## Co(CH2CHCH2)* + H* → Co* + CH3CHCH2* on Co(0001)
harmonic transition-state theory on RPBE//rev-vdW-DF2 results
log10 of the forward rate constant in s⁻¹ at 200 °C, per site at unit coverages: 0.2
log10 of the forward rate constant in s⁻¹ at 300 °C, per site at unit coverages: 2.5
log10 of the forward rate constant in s⁻¹ at 400 °C, per site at unit coverages: 4.1
base-10 logarithm of the per-site reverse rate constant in s⁻¹ at 300 °C and unit coverages: 3.2

## heavily indium-doped 3C-SiC (F-43m) with 1.56% carbon-site substitution (7.6×10²⁰ cm⁻³), periodic array of neutral dopants, at the undoped r2SCAN lattice, no spin-orbit coupling
TASK on r2SCAN geometries results
remark: not checked against measurements
hole–dopant scattering potential (rms matrix element × cell volume) for states 0.62 Å⁻¹ apart and 0.14 eV from the band edge: 25 eV Å³

## P at the Σ17 (530)/[001] STGB of body-centered cubic Mo, one solute atom per 0.87 nm²
RPBE results
remark: only its sign in r2SCAN was checked against measurements
Rice-Wang strengthening energy per solute atom (positive = strengthening, negative = embrittling), solute in its most stable site on either fracture surface: -1.39 eV

## low-density a-InGaZnO4 (ρ = 4.75 g/cm³), In atom (bonded to 5 O; 3.41 Å from the defect) at interstitial H (charge -1; as H on metal; nearest metals Ga at 1.6 Å, In at 2.6 Å, Zn at 2.7 Å, In at 3.4 Å and Ga at 3.6 Å)
HSE06 on r2SCAN geometries results
remark: such values missed their lab check, which had only other elements; a learned potential made the glass; usually not the lowest form at this charge
¹¹⁵In C_Q: 295 MHz